Task: estimate the r2SCAN result for manganese palladium telluride (Mn3Pd12Te) (P4/mmm).
Answer: electrons per atom (filled shells, Te 5p) 3.8 and band centre from the Fermi level (filled shells, Te 5p) -5.42 eV

Task: estimate the r2SCAN result for YPdZn intermetallic (Pnma).
Answer: electrons per atom (filled shells, Y 4d) 2.2, band centre from the Fermi level (filled shells, Y 4d) -2.36 eV, electrons per atom (filled shells, Pd 4d) 9.4, band centre from the Fermi level (filled shells, Pd 4d) -3.53 eV, electrons per atom (filled shells, Zn 3d) 10 and band centre from the Fermi level (filled shells, Zn 3d) -7.29 eV

Q: What does r2SCAN+rVV10 give for lanthanum bismuth selenide (La5Bi4Se) (Immm)?
A: The electrons per atom (filled shells, La 5d) is 2.0, the electrons per atom (filled shells, La 4f) is 0.2, the band centre from the Fermi level (filled shells, La 4f) is -1.75 eV, the electrons per atom (filled shells, Bi 6s) is 1.6, the band centre from the Fermi level (filled shells, Bi 6s) is -10.69 eV and the electrons per atom (filled shells, Bi 6p) is 3.7.

Task: estimate the r2SCAN+rVV10 result for C22H36MnN6O12 (P-1).
Answer: electrons per atom (filled shells, N 2p) 3.3, band centre from the valence band top (filled shells, N 2p) -6.21 eV, electrons per atom (filled shells, H 1s) 0.6, band centre from the valence band top (filled shells, H 1s) -6.75 eV, electrons per atom (filled shells, Mn 3d) 5.2 and band centre from the valence band top (filled shells, Mn 3d) -1.93 eV